First-principles data

Compound, System, Theory, Remark, Result
amorphous InGaZnO4 of low density (4.75 g/cm³), "O atom (bonded to 1 In, 1 Ga and 1 Zn; 3.47 Å from the defect) at interstitial H (charge -1; as H on metal; nearest metals In at 1.8 Å, Ga at 2.7 Å, Zn at 2.8 Å, Ga at 3.1 Å and In at 3.3 Å)", DFT (r2SCAN), such values missed their lab check; a learned potential made the glass; usually not the lowest form at this charge, oxygen-17 quadrupolar coupling C_Q 5.19 MHz; quadrupolar asymmetry parameter ηQ 0.40
"Cl⁻ formation from gaseous IrF2Cl by electron-induced ion-pair dissociation, leaving IrF2⁺", -, PBE0-D3(BJ)//ωB97X-D3(BJ), not checked against measurements, thermochemical onset at 0 K 9.54 eV
gas-phase electron-impact dissociative ionization C2H5Br + e⁻ → Br⁺ + C2H5 + 2e⁻, parent molecule: bromoethane, ωB97M-V//ωB97X-D3(BJ), -, thermochemical onset at 0 K 14.62 eV
amorphous TiO2 (4.1 OH/nm²) after the reaction Ru(dmbd)(CO)3 → Ru(dmbd)(CO)2* + CO, "reaction Ru(dmbd)(CO)2* + H2 → Ru(dmbd)(CO)2(H2) (which leaves the surface), in-plane cell area 1.46 nm²", r²SCAN+rVV10, one patch of a glass that a learned potential made, Bader charge of the reacting O atom at the transition state -1.16 e; Bader charge of the reacting Ru atom at the transition state 0.85 e
wurtzite-type GaN with gadolinium substituted on 8.33% of the cation sites, "(0001)-oriented film at -1% biaxial strain, single Ga44Gd4N48 special quasirandom structure, monodomain", DFT (r2SCAN), the same calculation in r2SCAN+rVV10 missed its lab check, "clamped-film piezoelectric coefficient d33,f along the film normal 2.33 pm/V"
aqueous [Co(OH)(H2O)5]²⁺, "octahedral, singlet", B3LYP-D4/C-PCM with no outer waters, -, largest harmonic vibrational wave number ν̃ 3788 cm⁻¹
S substituting for Si at the coincidence interface of B20 CoSi(001) with Ru(0001), "0.96 nm² of interface per solute atom, supercell with 5:15 surface cells, rotation angle 11.6°, in-plane strains in Ru of 2.5% and -1.4%", RPBE, "the same calculation in r2SCAN missed its lab check; an idealized interface, with no sites tried inside the Ru; the interface was relaxed in a higher electronic state; the host has moments that may be an artifact; the conductor would break within itself first", "Rice-Wang strengthening energy per solute atom (positive = strengthening, negative = embrittling), solute remaining on the Ru surface -1.43 eV"
"o-HfO2 (Pca2₁, polar)", "(101)-oriented film under -1% epitaxial (biaxial) strain, coherent switching in which polar and spacer layers interchange", DFT (r2SCAN), not checked against measurements, ΔEsw (switching barrier) 46.1 meV per formula unit; spontaneous polarization Ps (half the switched charge along c) 54.1 μC/cm2